DFT results

When the Cuᵢ–In_Hf center in monoclinic hafnium dioxide is calculated with DFT (r2SCAN), the complex binding energy for (In_Hf-Cuᵢ)•• formed from In_Hf′ + Cuᵢ••• (energy released on pairing) is 1.04 eV, the complex binding energy for (In_Hf-Cuᵢ)• formed from In_Hf′ + Cuᵢ•• (energy released on pairing) is 0.78 eV and the complex binding energy for (In_Hf-Cuᵢ)× formed from In_Hf′ + Cuᵢ• (energy released on pairing) is 0.40 eV.